First-principles data

We ran PBEsol (partly with r2SCAN force constants) + T-matrix and Boltzmann transport on a Sn_{Al} center in aluminum nitride (AlN) (defects of charge -1 at 1×10²⁰ cm⁻³, no scattering by free electrons or holes, mean over crystal directions) (remark: the same calculation in r2SCAN missed its lab check on dopants that give free carriers) and found that its lattice thermal conductivity κ_L at 300 K in the mass-only approximation for defect scattering is 130 W/m·K.

When a P_{O} center in indium gallium zinc oxide (ZnInGaO₄) (R3m) (ordered structure, O site coordinated by 3 Ga and 1 Zn, +1 charge state, P relaxed off-center, electron-phonon scattering neglected, defect concentration 1×10²⁰ cm⁻³) is calculated with r2SCAN + T-matrix and Boltzmann transport (remark: this method missed its lab check on dopants that give free carriers; the defect's scattering is probably a little low; the real, disordered material conducts heat much less well), the κ_L (⊥ c, 300 K) is 20.0 W/m·K and the κ_ph(300 K) along c is 16.3 W/m·K.

When a Sb_{Si} center in 4H-silicon carbide (P6₃mc) (polytype 4H, site Si_h, q = +1, carrier scattering excluded, direction-averaged) is calculated with PBEsol (partly with r2SCAN force constants) + T-matrix and Boltzmann transport (remark: the same calculation in r2SCAN missed its lab check on dopants that give free carriers; the defect's scattering is probably a little low; from a small supercell, whose images affect the defect strongly), the lattice thermal conductivity at 300 K for a defect concentration of 1 × 10¹⁷ cm⁻³ is 420 W/m·K, the lattice thermal conductivity at 300 K for a defect concentration of 1 × 10¹⁸ cm⁻³ is 387 W/m·K, the lattice thermal conductivity at 300 K for a defect concentration of 1 × 10¹⁹ cm⁻³ is 293 W/m·K and the lattice thermal conductivity (LTC) with 1 × 10^20 defects/cm^3 at T = 300 K is 157 W/m·K.

When a Br_{C} center in diamond (carbon) (net charge +1 per defect, number density 1 x 10^20/cm^3, scattering by free charge carriers excluded) is calculated with PBEsol (partly with r2SCAN force constants) + T-matrix and Boltzmann transport (remark: the same calculation in r2SCAN missed its lab check on dopants that give free carriers; from a small supercell, whose images affect the defect strongly; the force constants are rough), the lattice thermal conductivity κ_L at 300 K in the mass-only approximation for defect scattering is 589 W/m·K and the lattice thermal conductivity at 300 K with defect scattering from force-constant changes only is 576 W/m·K.

When a vanadium-for-Al substitution in corundum (alumina) (1 × 10^20 defects per cm^3, each with charge -1 and 3 unpaired electrons, no scattering by free carriers, mean over crystal directions) is calculated with PBEsol (partly with r2SCAN force constants) + T-matrix and Boltzmann transport (remark: the same calculation in r2SCAN missed its lab check on dopants that give free carriers; the defect's scattering is probably a little low; leaves out scattering by the defect's spin or reorientation), the lattice thermal conductivity at 300 K with a boundary scattering length of 20 nm is 11.4 W/m·K, the lattice thermal conductivity at 300 K with a boundary scattering length of 100 nm is 18.5 W/m·K and the lattice thermal conductivity at 300 K with a boundary scattering length of 1000 nm is 27.0 W/m·K.

When a Nb_{Sn} center in rutile tin dioxide (defects of charge +1 at 1×10²⁰ cm⁻³, no scattering by free electrons or holes, mean over crystal directions) is calculated with HSE06 (partly with r2SCAN force constants) + T-matrix and Boltzmann transport (remark: the same calculation in r2SCAN missed its lab check on dopants that give free carriers; the change in the bonds probably reaches beyond the atoms calculated), the lattice thermal conductivity κ_L at 300 K in the mass-only approximation for defect scattering is 46.7 W/m·K.

When B on Ge's site in zinc-blende GeSi (F-43m) (ordered model, charge -1, no free-carrier scattering) is calculated with r2SCAN + T-matrix and Boltzmann transport (remark: this method missed its lab check on dopants that give free carriers; the real, disordered material conducts heat much less well), the lattice thermal conductivity at 300 K for a defect concentration of 1 × 10¹⁷ cm⁻³ is 128 W/m·K, the lattice thermal conductivity at 300 K for a defect concentration of 1 × 10¹⁸ cm⁻³ is 127 W/m·K, the lattice thermal conductivity at 300 K for a defect concentration of 1 × 10¹⁹ cm⁻³ is 117 W/m·K, the lattice thermal conductivity (LTC) with 1 × 10^20 defects/cm^3 at T = 300 K is 76.5 W/m·K and the k_L (300 K, defect conc. 1e21 cm⁻³) is 29.5 W/m·K.